First-principles data

elementary step SiCl$_{3}$F* + * → SiCl$_{2}$F* + Cl* on tetragonal MoSi$_{2}$(112) with Si termination by harmonic transition-state theory on RPBE//rev-vdW-DF2 (remark: the reactant is unbound in this method, so this means little) → log10 of the forward rate constant in s⁻¹ at 200 °C 4.1, log10 of the forward rate constant in s⁻¹ at 300 °C 5.5, log10 of the forward rate constant in s⁻¹ at 400 °C 6.5
gaseous AlH2(SMe) by PBE0-D3(BJ) → r(Al-H) between the central atom and the ligand 1.579 Å, r(Al-S) between the central atom and the ligand 2.167 Å, q$_{IAO}$ of the central Al 0.68 e, net Bader charge on the Al center 2.22 e
tetragonal BaTiO$_{3}$(001) film (space group P4mm) between two short-circuited MoO$_{2}$-terminated SrMoO$_{3}$(001) electrodes, 17 cation planes thick, ending in BaO, cubic perovskite SrMoO3 strained to fit the film, abrupt single-domain model by RPBE on r2SCAN+rVV10 geometries (remark: the same calculation in HSE06 missed its lab check; carriers spilled into the film in r2SCAN+rVV10, so barriers and fields reflect a pinned band edge, not the interface) → electron barrier Φ$_{e}$ at the interface with negative bound polarization charge 0.19 eV, electron barrier height for polarization directed toward the interface -0.33 eV, hole injection barrier at the electrode from which the polarization points away 1.70 eV, hole Schottky barrier height with polarization pointing toward the interface 2.22 eV
polar orthorhombic (Pca21) HfO2 with Al on 6.25% of the cation sites and Ta on 6.25% of the cation sites, (001) film at 0% biaxial strain, one quasi-random Hf28Al2Ta2O64 cell, single domain, axis 1 the long one and 3 along the polarization as counted from fluorite by r2SCAN+rVV10 (remark: not checked against measurements) → piezoelectric tensor element e33 -1.52 C/m², piezoelectric tensor element e31 -2.33 C/m², piezoelectric tensor element e32 -1.67 C/m², piezoelectric tensor element e15 -0.40 C/m², piezoelectric tensor element e24 0.64 C/m²
dried amorphous SiO2, with strained, exposed Si and 1.4 free OH per nm², reaction PH2(tBu) → PH(tBu)* + H* (opening one of the surface's Si-O bonds; PH2(tBu) = (tert-butyl)phosphine), 1.45 nm² cell by HSE06-D3(BJ)//r2SCAN+rVV10 (remark: r2SCAN+rVV10 missed its lab check on barriers; one patch of a glass that a learned potential made; the slab has a lower form) → activation barrier from the adsorbed state 1.20 eV, transition-state energy relative to the separated reactants -0.17 eV
Bi$_{2}$Pd$_{3}$S$_{2}$ (space group I2$_{1}$3, no. 199), r2SCAN structure by r2SCAN with spin–orbit coupling → product of bulk resistivity and electron mean free path, ρ₀λ, for constant mean free path 36.6 ×10⁻¹⁶ Ω m²
2H-AlN, Sn dopant on an Al site (SnAl), charge +1, atom: N with 3 Al at 1.90 to 1.91 Å and 1 Sn at 2.03 Å, 2.0 Å from the defect by r²SCAN → QTAIM atomic charge of N in the ground state -2.12 e, defect-induced change in the Bader charge on nitrogen 0.28 e
diamond cubic Si, monovacancy (VSi), net spin 0 μB at charge 0 and 1 μB at charge -1 by DD-r2SCAN + one-dimensional multiphonon theory with HSE06 coupling (remark: the spin is unsure; a lower electronic state was found; from an extrapolated curve; such values missed their lab check badly, and real capture can be far faster) → direct nonradiative multiphonon electron capture cross section at room temperature, initial charge state 0 3.8e-16 cm²
4H-CSi, O dopant on a C site next to an O dopant on a C site (OC–OC), 4H polytype, charge -1, spin 1/2, on the hexagonal site of C and the hexagonal site of C, about C1 symmetry, nucleus: O with 3 Si at 1.74 to 1.93 Å, part of the defect, 3.97 Å from the atom with the most spin by DD-PBE0 on HSE06 geometries → Fermi contact hyperfine coupling a$_{iso}$ of ¹⁷O -15.5 MHz, axial component of the ¹⁷O hyperfine tensor, (A∥ − A$_{iso}$)/2 -0.49 MHz, ¹⁷O quadrupole coupling constant 6.79 MHz, spin density integrated over the atom's Voronoi cell 0.005 electrons
gas-phase complex formed by MoOF$_{4}$ and Si(OOH)(OSiH$_{3}$)$_{3}$ before they react to give MoO(OOSi(OSiH$_{3}$)$_{3}$)F$_{3}$ with loss of HF, singlet; second reactant: a molecular model of a hydroperoxide; surface modeled: silica by ωB97M-V//ωB97X-D3(BJ) (remark: not checked against measurements) → H$_{rel}$ (298 K, separated reactants as zero) -76.8 kJ/mol
melt-quenched amorphous InGaZnO$_{4}$ (quench rate 270 K/ps), O atom (bonded to 3 Ga; 3.38 Å from the defect) at an O vacancy (charge 0; the missing O was bonded to 1 In, 1 Ga and 2 Zn; nearest metals Zn at 1.8 Å, Ga at 1.9 Å, In at 2.0 Å, Zn at 2.5 Å and Zn at 3.7 Å) by r²SCAN (remark: such values missed their lab check; a learned potential made the glass) → ¹⁷O quadrupolar coupling constant C_Q 4.72 MHz, electric field gradient asymmetry parameter 0.50
Si(001) surface with a 2×1 surface unit cell and H termination, reaction H* + H* → H2(g) (recombinative desorption) at facing atoms of two dimer rows (Ge-H and Ge-H), 2.36 nm² cell by RPBE//r2SCAN+rVV10 (remark: not checked against measurements; the path was followed in a higher electronic state) → ΔE$_{rxn}$ (adsorbed products, before desorption) 1.52 eV, desorption energy of the volatile product -0.04 eV